DFT results

triclinic Hg₃AsPCl₂ in P1
functional: PET-OMat-S (machine-learned potential)
remark: doubtful: it includes the strain energy of another functional's geometry
energy of mixing ΔE_mix (reference states: Hg₃As₂Cl₂ and Hg₃P₂Cl₂, both in space group P-1): 4.287 meV per atom